the reaction Ir(cod)(Cp)* + O* → Ir(Cp)* + cyclo[CH(O)CH2CH2CHCHCH2CH2CH]* on Ir(211) (cod: 1,5-cyclooctadiene) was studied in optB88-vdW//rev-vdW-DF2 (remark: the same calculation in rev-vdW-DF2 missed its lab check; an adsorbate's ring lies on the surface, and has nearly left its metal; the saddle is only one stage's, and another may be higher; the barrier may be far too high, as the path may not begin at the reactant's lowest pose; DFT didn't follow the whole path), where its E<sub>TS</sub> − E<sub>IS</sub>, with the reactants adsorbed separately as the initial state equals 3.42 eV. oxygen-assisted abstraction Rh(CH<sub>2</sub>CHCH<sub>2</sub>)(CO)<sub>2</sub>* + O* → Rh(CO)<sub>2</sub>* + CH<sub>2</sub>CHCH<sub>2</sub>O* on Rh(111) precovered with 7.9 O per nm² (slab area 1.01 × 10⁻¹⁴ cm² per cell) was studied in RPBE//rev-vdW-DF2 (remark: the layer rearranges into a higher form than its reference, and a lower one may exist; the barrier may be too high, as the path starts above the reactants' lowest state; the search may have missed a lower arrangement of the layer; the barrier may be too low, as DFT didn't follow the whole path; DFT didn't follow the whole path), where its E<sub>TS</sub> − E<sub>IS</sub>, with the reactants adsorbed separately as the initial state equals 1.98 eV. the step Ti(CH<sub>3</sub>)Cl<sub>3</sub>* + H* -> TiCl<sub>3</sub>* + CH<sub>4</sub>* on Si-terminated C54 TiSi<sub>2</sub>(111) at 17.6 H per nm² precoverage (slab area 1.36 × 10⁻¹⁴ cm² per cell) was studied in rev-vdW-DF2 (remark: this method missed its lab check on clean surfaces' barriers; the surface itself rearranges; the layer rearranges into a higher form than its reference, and a lower one may exist; it may split as it lands; the layer has a lower arrangement that the search missed; the barrier may be far too high, as the path may not begin at the reactant's lowest pose; the search may have missed a lower arrangement of the layer; may include a further rebuilding of the surface), where its E<sub>TS</sub> − E<sub>IS</sub>, with the reactants adsorbed separately as the initial state equals 1.33 eV. Within rev-vdW-DF2, the reaction between adsorbed cyclo[C(CH(CH<sub>2</sub>)(CH<sub>3</sub>))CHCHC(CH<sub>3</sub>)CHCH] and adsorbed O that yields adsorbed cyclo[C(C(CH<sub>2</sub>)(CH<sub>3</sub>))CHCHC(CH<sub>3</sub>)CHCH] and OH on Ru(10-15) (remark: this method missed its lab check; a lower path, on which other bonds change too, may exist) is found to have an E<sub>TS</sub> − E<sub>IS</sub>, with the reactants adsorbed separately as the initial state of 1.62 eV. the reaction MoO2(acac)2* + O* → MoO2(acac)* + CH3C(O)2CHC(CH3)O* on Mo(321) precovered with 7.8 O per nm² (1.67 nm² cell, acac: acetylacetonate) was studied in optB88-vdW//rev-vdW-DF2 (remark: the same calculation in rev-vdW-DF2 missed its lab check on clean surfaces' barriers; the layer rearranges into a higher form than its reference, and a lower one may exist; only an estimate, as no saddle converged), where its E<sub>TS</sub> − E<sub>IS</sub>, with the reactants adsorbed separately as the initial state equals 2.90 eV. Within rev-vdW-DF2, the reaction ZrCpCl3* + Al(CH3)3* → Al(CH3)3Cl* + ZrCpCl2* on Al-terminated D023-ZrAl3(110) (remark: this method missed its lab check; only an estimate, as no saddle converged) is found to have an E<sub>TS</sub> − E<sub>IS</sub>, with the reactants adsorbed separately as the initial state of 0.63 eV.